Simulation summary

According to RPBE on rescaled r2SCAN geometries, the substitutional Cl-F pair (both on Cu sites) in copper in Fm3̄m, No. 225 (108-site supercell, 4.86 Å apart, on lattice sites 4.37 Å apart, sharing no host neighbours) (remark: the same calculation in r2SCAN missed its lab check on indium's pairs in Cu and Ag) has a binding energy (positive for attraction) of -0.018 eV.
According to r2SCAN+rVV10, one molybdenum atom on free-standing graphene with a single carbon vacancy whose 3 rim atoms are replaced by nitrogen (remark: this method missed its lab check) has a depth of the deepest binding site below the free-atom energy (positive if bound) of 4.02 eV, an ETS − E_free atom for penetration through the sheet of -1.41 eV, a formation energy at the most stable site, referenced to bulk Mo of 1.97 eV, an energy at the through-sheet saddle point with respect to bulk molybdenum of 4.58 eV, a ΔE_min (ref. adatom on pristine sheet) of -3.72 eV and an energy relative to an adatom on the pristine sheet at the transition state for passing through of -1.12 eV.
At the HSE06+rVV10 on r2SCAN+rVV10 geometries level, one Ti atom on free-standing monolayer 1H-MoS2 with a 21.8° tilt boundary of pentagons and heptagons, with S-S bonds (remark: the same calculation in r2SCAN+rVV10 missed its lab check) shows a depth of the deepest binding site below the free-atom energy (positive if bound) of 7.10 eV and a ΔE_min (ref. adatom on pristine sheet) of -4.88 eV.
At the rev-vdW-DF2 on r2SCAN+rVV10 geometries level, free-standing defect-free graphene with one Ni adatom, at 2% biaxial tensile strain (remark: the same calculation in r2SCAN+rVV10 missed its lab check) shows a depth of the deepest binding site below the free-atom energy (positive if bound) of 1.72 eV and an ETS − E_free atom for penetration through the sheet of 5.30 eV.
According to r2SCAN+rVV10, one Sb atom on substrate-free monolayer 1H-WS₂ with a W-centred vacancy complex that includes all six S neighbours, three from each face (remark: this method missed its lab check; the empty opening is metastable) has a depth of the deepest binding site below the free-atom energy (positive if bound) of 7.12 eV, a formation energy at the most stable site, referenced to bulk Sb of -4.33 eV and a ΔE_min (ref. adatom on pristine sheet) of -6.88 eV.
According to HSE06+rVV10 on r2SCAN+rVV10 geometries, one V atom on free-standing monolayer 1H-MoSe2 with two Se vacancies, one in each face and as close as they can be (remark: the same calculation in r2SCAN+rVV10 missed its lab check) has a depth of the deepest binding site below the free-atom energy (positive if bound) of 3.60 eV, an ETS − E_free atom for penetration through the sheet of -1.76 eV, a ΔE_min (ref. adatom on pristine sheet) of -1.99 eV and an energy relative to an adatom on the pristine sheet at the transition state for passing through of -0.16 eV.
According to rev-vdW-DF2 on r2SCAN+rVV10 geometries, lone Mo atom on a substrate-free pristine GaSe single layer (remark: the same calculation in r2SCAN+rVV10 missed its lab check) has a depth of the deepest binding site below the free-atom energy (positive if bound) of 3.61 eV.
According to rev-vdW-DF2 on r2SCAN+rVV10 geometries, one Hf atom on free-standing monolayer 1H-WS2 with two S vacancies, one in each face and as close as they can be (remark: the same calculation in r2SCAN+rVV10 missed its lab check) has a depth of the deepest binding site below the free-atom energy (positive if bound) of 5.62 eV, an ETS − E_free atom for penetration through the sheet of -0.42 eV, a ΔE_min (ref. adatom on pristine sheet) of -3.60 eV and an energy relative to an adatom on the pristine sheet at the transition state for passing through of 1.60 eV.